Simulation summary

1. Ag2CdSnS4 (space group Pm), neutral Ag interstitial, 32-atom cell, from the pure elements: hybrid DFT (HSE06) (remark: doubtful: it includes the strain energy of another functional's geometry) defect formation enthalpy ΔHf 0.80 eV
2. Mg3Ga2SnO8 (space group Cm), neutral Ga vacancy (site 2 of 2), 28-atom cell, from the pure elements: mBEEF (remark: doubtful: it includes the strain energy of another functional's geometry) defect formation enthalpy ΔHf 8.90 eV